When a surface Rh atom (bonded to H and 9 Rh, and to Si of the adsorbate; 0.1 Å above the adsorbate-free surface's top heavy atom) beside reacted SiH2I2 (split into SiH (on Rh), H (on Rh) and 2 × I (on Rh)) on clean (111) surface of rhodium (areal coverage of 1.01 per square nanometer) is calculated with PBEsol ΔSCF on r²SCAN+rVV10 geometries (remark: its lab check passed, but had no case like this; other products may be lower), the core-level Rh 3d5/2 binding energy (from the Fermi level, calibrated to one measured line) is 307.01 eV and the core-level Rh 3d5/2 binding-energy shift (relative to the substrate's own line) is -0.21 eV.
When F in place of one Si atom in the top plane of the Ru/Si-terminated CsCl-type RuSi(110) surface (F relaxes off the site) is calculated with rev-vdW-DF2, the height of F above the clean surface's top atoms is 1.48 Å, the displacement of F from the lattice site is 2.36 Å, the distance from F to the nearest Si is 1.70 Å, the Bader charge of F is -0.84 e and the largest displacement of a host atom is 0.26 Å.
We ran ωB97X-D3(BJ) on gaseous MoO(OSi(OSiH3)3)Cl3 and found that its dipole moment is 3.25 D.
When interstitial H in BN (F-43m) (in its lowest form at each charge) is calculated with DFT-r2SCAN (remark: not checked against measurements), the transition level above valence band (+1/0) is 3.25 eV, the pressure coefficient of the transition level's height above the valence band (+1/0) is 6 meV/GPa and the pressure coefficient of the transition level's depth below the conduction band (+1/0) is -3 meV/GPa.
We ran PBEsol on r²SCAN geometries on Mo on Ti's site in Ti5Si3 (P63/mcm) (the lowest of the inequivalent sites, rich limits set by the pure elements or spontaneous vacancies, ignoring other compounds) (remark: not checked against measurements) and found that its solution energy (Ti-rich, Mo from bulk Mo) is 0.15 eV and its solution energy (Si-rich, Mo from bulk Mo) is -1.19 eV.
When the gas-phase reaction GaMe3(SMe2) → GaMe3 + Me2S is calculated with a collision-limit estimate on ωB97M(2)//PBE0-D3(BJ) (remark: not checked against measurements; at the collision or kT/h limit), the log10 of an upper bound on the high-pressure rate constant in s⁻¹ (400 °C) is 13.1.
We ran RPBE//r²SCAN+rVV10 on the reaction H(g) → H(surface) on initially bare diamond(100), with symmetric dimers (2×1), after adsorbing 11.9 H per nm² (1.01 nm² cell) (remark: r2SCAN+rVV10 missed its lab check on metals; r2SCAN+rVV10's magnetism here may be an artefact) and found that its mean reaction energy (from zero up to this coverage) is -4.10 eV.
When an ordered monolayer of the phosphonic acid C8H19O3P (R-PO(OH)2 → RPO3H* + H*, R = octyl, H* on a surface anion) on TiO2(101) (anatase, clean surface) is calculated with BEEF-vdW on rev-vdW-DF2 geometries (remark: not checked against measurements; a small difference, which magnifies errors; at one density or more, protons moved, so the layer isn't quite the equation's product), the reaction energy per added molecule (on going from 3.45 to 5.17 per nm², negative if favourable) is -0.9 eV.